{"compound": "rhombohedral scandium yttrium nitride Sc4Y3N7", "space_group": "R3m", "method": "GW (G0W0@r2SCAN)", "calculated Eg^dir [eV]": 1.356}
{"compound": "cubic Li3PSe4", "space_group": "P-43m", "system": "constrained to the Li3PS4 lattice", "method": "PBEsol", "calculated Eg^dir [eV]": 1.831}
{"compound": "trigonal strontium cadmium iodide Sr2CdI6", "space_group": "P-31m", "system": "pressurized to 1.5 GPa", "method": "LDA", "calculated Eg^dir [eV]": 2.014}
{"compound": "monoclinic strontium tantalum oxide Sr2Ta2O7", "space_group": "C2/m", "system": "constrained to the Ca2Ta2O7 lattice", "method": "HSE03+SOC", "calculated Eg^dir [eV]": 6.033, "measured": "unstrained Sr2Ta2O7 (Cmcm): band gap = 4.6 eV (powder)"}
{"compound": "hexagonal SrCaNI", "space_group": "P63mc", "method": "r2SCAN", "calculated Eg^dir [eV]": 2.587}
{"compound": "rhombohedral Bi2Te3", "system": "-3.6% uniaxial strain parallel to [1-100]", "method": "HISS", "calculated Eg^dir [eV]": 0.967, "measured": "unstrained Bi2Te3 (R-3m): smallest direct gap = 0.18 eV"}
{"compound": "tetragonal Al3BP4", "space_group": "P-4m2", "method": "vdW-DF", "calculated Eg^dir [eV]": 1.200}
{"compound": "monoclinic KNO2", "space_group": "Cm", "method": "HSE06", "calculated Eg^dir [eV]": 4.667}
{"compound": "monoclinic N2S3O2", "space_group": "C2/c", "method": "RS-DDH", "calculated Eg^dir [eV]": 3.187}
{"compound": "BAl2N3", "space_group": "Cc", "system": "+2% biaxial strain in the (100) plane", "method": "PBE0-1/3", "calculated Eg^dir [eV]": 5.939}
{"compound": "monoclinic Zn3SSeTe", "space_group": "Cm", "system": "+3.38% shear deformation between [001] and [010]", "method": "PBEsol+D3(BJ)", "calculated Eg^dir [eV]": 0.968}
{"compound": "orthorhombic B3P2Sb", "space_group": "Imm2", "method": "HSE06", "calculated Eg^dir [eV]": 1.458}